Computed values

PBEsol run on Au2NiFeLa3 (Cm, No. 8) (remark: not the ground state) finished: ΔH_f = -0.4 eV per atom
MACE-MPA-0 (machine-learned potential) run on SnHfZn2O6 (P21/c, No. 14) finished: V/N = 12 A^3/atom
PBEsol run on CrMo2Pt6Zn3 (Cmmm) (remark: not the ground state) finished: ΔH_f = -0.4 eV per atom
r2SCAN run on TiNbN2 (Pmma) finished: electron-phonon coupling constant λ = 0.586, mean free path of electrons at 300 K = 3.770 nm
MACE-MPA-0+D3(BJ) (machine-learned potential) run on RbLi2Sb (R-3m) finished: Hill-averaged shear modulus G_H = 15.41 GPa, Young's modulus (Voigt–Reuss–Hill average) = 37.72 GPa, elastic stiffness constant C11 = 73.24 GPa, elastic stiffness constant C12 = 17.15 GPa, elastic stiffness constant C13 = 5.77 GPa, elastic stiffness constant C33 = 27.70 GPa
LAK run on AlKSe2 (I-42d, No. 122) finished: average electron effective mass = 0.28 m_0
r2SCAN run on Cu2Mg2Eu3P4 (P-3m1, No. 164) finished: polycrystalline transverse sound velocity = 3.009 km s⁻¹, Debye temperature from elastic wave velocities = 360.9 K
PET-OMAD-S (machine-learned potential) run on W2TaN3 (R32, No. 155) finished: ΔH_f = -0.7 eV per atom